First-principles data

rock-salt rubidium bromide, biaxially strained by +3% in the (110) plane, cell otherwise fixed by GW (G₀W₀@PBE) => calculated smallest direct gap 6.491 eV; vs measured: unstrained RbBr (Fm-3m): band gap 7.7 eV (single crystal)
InGa3Se2S2 [P3m1] by HSE06@PBE => calculated smallest direct gap 1.687 eV